Calculated properties

formula	space group	method	result
TaVSe3	C2/m	r2SCAN+rVV10	max. atomic-sphere spin moment m_s 0.68 μ_B
AuTeBr7	P-1	r2SCAN+rVV10	V_zz at the Te nucleus -15.9 ×10²¹ V/m²; (V_xx − V_yy)/V_zz at the Te site 0.21
Ti2MoAu	P4/mmm	r2SCAN	C_abs/V of a small sphere in water (400–700 nm) 10 μm²/μm³; C_abs/V of a small sphere in water (700–1350 nm) 4.8 μm²/μm³
Pt4B	Ccce	r2SCAN	average QTAIM atomic volume of Pt 16.7 Å^3; average QTAIM atomic volume of B 4.6 Å^3